First-principles data

Q: What does DFT (LDA) give for MgPb (P4/mmm) (+1.2% biaxial strain in the (001) plane)?
A: The density of states N(E) averaged over approximately E_F ± 0.2 eV is 0.424 states/eV per atom, the avg. Fermi velocity v_F is 12.76 10⁵ m/s and the average in-plane stress (tensile positive) is 1.009 GPa.

Q: What does DFT-PBE give for a nanosheet of ZrSnTe4 (biaxial in-plane strain ε = -2%) (remark: doubtful)?
A: The density of states N(E) averaged over approximately E_F ± 0.2 eV is 0.348 states/eV per atom.

Q: What does AM05+U give for DyPtBi (F-43m) (-1% biaxial strain in the (001) plane) (remark: doubtful: the cells may be in different spin or electronic states, so their differences needn't come from the stated change)?
A: The density of states N(E) averaged over approximately E_F ± 0.2 eV is 1.710 states/eV per atom, the avg. Fermi velocity v_F is 1.120 10⁵ m/s, the spin polarization around the Fermi energy is -82.23 % and the largest atomic spin magnetic moment is 4.581 μ_B.

Q: What does DFT-PBE give for orthorhombic PdAuSn8 (C222, #21) (+1.5% equibiaxial strain in (001))?
A: The density of states N(E) averaged over approximately E_F ± 0.2 eV is 0.449 states/eV per atom, the strain energy per atom is 2.644 meV/atom and the average in-plane stress (tensile positive) is 1.216 GPa.